Calculated properties

Within r2SCAN+rVV10, SnO2-Ga2O3-WO3 glass (molar ratio 72.8:15.6:11.6) (remark: a learned potential made the glass) is found to have a harmonic specific heat at 500 K of 0.456 J g⁻¹ K⁻¹ and a harmonic specific heat at 600 K of 0.473 J g⁻¹ K⁻¹.

Within r²SCAN, Mo68Ta26Si6 glass (remark: a learned potential made the glass; some cells are partly ordered; this method failed its lab check) is found to have a total thermal conductivity at 600 K of 12.9 W/m-K.

HfO2-Sc2O3 glass (molar ratio 90.1:9.9) was studied in r2SCAN+rVV10 (remark: a learned potential made the glass), where its harmonic specific heat at 500 K equals 0.350 J g⁻¹ K⁻¹ and its harmonic specific heat at 600 K equals 0.361 J g⁻¹ K⁻¹.

Within r2SCAN+rVV10, HfO2-PbO-SiO2 glass (molar ratio 83:12:5) (remark: a learned potential made the glass) is found to have a harmonic specific heat at 100 K of 0.120 J g⁻¹ K⁻¹, a harmonic specific heat at 150 K of 0.173 J g⁻¹ K⁻¹, a harmonic specific heat at 200 K of 0.214 J g⁻¹ K⁻¹, a harmonic specific heat at 250 K of 0.245 J g⁻¹ K⁻¹, a harmonic specific heat at 300 K of 0.268 J g⁻¹ K⁻¹ and a harmonic specific heat at 400 K of 0.298 J g⁻¹ K⁻¹.

Within r2SCAN+rVV10, amorphous Si56Ti21Ca13B10 oxide (remark: a learned potential made the glass) is found to have a density (d) of 2.601 g/cm3, a Young's modulus of 63.752 GPa, an avg. CN of cations of 4.372, a bond length averaged over all bonds of 1.809 Å and a formation energy of -3.034 eV atom⁻¹.

Within HSE06, a zirconium antisite on the aluminum site in Al18.18O63.64Zr18.18 glass (avg. over sites) (remark: this method missed its lab check; a learned potential made the glass) is found to have an unrelaxed charge transition level from E_VBM, 0 → +1 in the 0 geometry of 2.85 eV and a vertical charge transition level below the CBM, charge 0 to +1 of 2.38 eV.

Within r2SCAN+rVV10, In2O3-SnO2-Ga2O3 glass (33.1 mol% In2O3 and 4.8 mol% Ga2O3, balance SnO2) (remark: a learned potential made the glass) is found to have an average Born effective charge of Ga of 3.07 e, an average Born effective charge of In of 3.33 e, an average Born effective charge of O of -2.11 e and an average Born effective charge of Sn of 4.07 e.

S36Sb35As29 glass was studied in r2SCAN+rVV10 (remark: a learned potential made the glass; this method failed its lab check; its conductivities tend to be low), where its Allen–Feldman thermal conductivity κ_AF at T = 600 K equals 0.170 W/m-K.

Within HSE06, a hydrogen interstitial in Ge33.33O66.67 glass (remark: this method missed its lab check; a learned potential made the glass) is found to have a σ of the vertical level E − E_V over sites, q = 0 → +1 of 0.15 eV and a σ of the vertical level E − E_V over sites, q = -1 → 0 of 0.35 eV.

Within r2SCAN with HSE06's shift, ZnO-SnO2-WO3 glass (molar ratio 47:37:16) (remark: a learned potential made the glass) is found to have a calculated Tauc gap of 3.297 eV and a RI at 633 nm of 2.049.

Within r2SCAN+rVV10, Al2O3-P2O5-Na2O glass (molar ratio 62:25:13) (remark: a learned potential made the glass; this method failed its lab check; its conductivities tend to be low) is found to have an Allen–Feldman thermal conductivity κ_AF at T = 600 K of 1.14 W/m-K.

Within r2SCAN+rVV10, Si0.81Y0.14Al0.05O1.41N0.33 glass (remark: a learned potential made the glass) is found to have a mass per unit volume of 2.96 g/cm3.